Within r2SCAN+rVV10 with HSE06 band edges, monazite NdPO$_4$(001) on chalcopyrite AgGaTe$_2$(101) (remark: 4f levels left out) is found to have a VBM of NdPO$_4$ relative to AgGaTe$_2$ of -3.58 eV and a CBM of NdPO$_4$ relative to AgGaTe$_2$ of 2.87 eV. cubic ScNiSb(110) on orthorhombic InS(010) was studied in r2SCAN+rVV10 with HSE06 band edges, where its VBM of ScNiSb relative to InS equals 1.46 eV and its CBM of ScNiSb relative to InS equals -0.0720 eV. hexagonal BeO(10$\bar{1}$0) on rhombohedral CrI$_3$(0001) was studied in r2SCAN+rVV10 with HSE06 band edges, where its VBM of BeO relative to CrI$_3$ equals -2.49 eV and its CBM of BeO relative to CrI$_3$ equals 5.63 eV. F-43m ZrCoBi(110) on P21/c As2Se3(010) was studied in r2SCAN+rVV10 with HSE06 band edges, where its VBM of ZrCoBi relative to As$_2$Se$_3$ equals 0.528 eV and its CBM of ZrCoBi relative to As$_2$Se$_3$ equals -0.141 eV. rhombohedral BaTiO$_3$(11$\bar{2}$0) on tetragonal CuInS$_2$(110) was studied in r2SCAN+rVV10 with HSE06 band edges, where its VBM of BaTiO$_3$ relative to CuInS$_2$ equals -2.47 eV and its CBM of BaTiO$_3$ relative to CuInS$_2$ equals 0.00987 eV. orthorhombic BaCu$_2$Se$_2$(101) on tetragonal La$_2$O$_2$Te(101) was studied in r2SCAN+rVV10 with HSE06 band edges, where its VBM of BaCu$_2$Se$_2$ relative to La$_2$O$_2$Te equals 0.106 eV and its CBM of BaCu$_2$Se$_2$ relative to La$_2$O$_2$Te equals -0.822 eV. Within r2SCAN+rVV10 with HSE06 band edges, a rhombohedral LiCoO2(10-14)/tetragonal BaTiO3(110) heterostructure, lattice match 2 is found to have a VBM of LiCoO$_2$ relative to BaTiO$_3$ of 1.24 eV and a CBM of LiCoO$_2$ relative to BaTiO$_3$ of 2.21 eV. rhombohedral Th$_3$N$_4$(0001) on hexagonal ZnS(0001)A [4H polytype] was studied in r2SCAN+rVV10 with HSE06 band edges, where its VBM of Th$_3$N$_4$ relative to ZnS equals 0.404 eV and its CBM of Th$_3$N$_4$ relative to ZnS equals -0.803 eV. cubic NaBr(110) on orthorhombic InS(101) was studied in r2SCAN+rVV10 with HSE06 band edges, where its VBM of NaBr relative to InS equals -1.88 eV and its CBM of NaBr relative to InS equals 1.57 eV. Within r2SCAN+rVV10 with HSE06 band edges, R-3 MgPSe3(0001) on R-3m Sb2Te3(0001) is found to have a VBM of MgPSe$_3$ relative to Sb$_2$Te$_3$ of -1.87 eV and a CBM of MgPSe$_3$ relative to Sb$_2$Te$_3$ of 0.921 eV. orthorhombic CrSBr(001) on hexagonal MoSe$_2$(0001) was studied in r2SCAN+rVV10 with HSE06 band edges, where its VBM of CrSBr relative to MoSe$_2$ equals -1.31 eV and its CBM of CrSBr relative to MoSe$_2$ equals -0.978 eV. orthorhombic CaNb$_2$O$_4$(010) on tetragonal SrS$_2$(100) was studied in r2SCAN+rVV10 with HSE06 band edges, where its VBM of CaNb$_2$O$_4$ relative to SrS$_2$ equals 0.996 eV and its CBM of CaNb$_2$O$_4$ relative to SrS$_2$ equals 0.713 eV.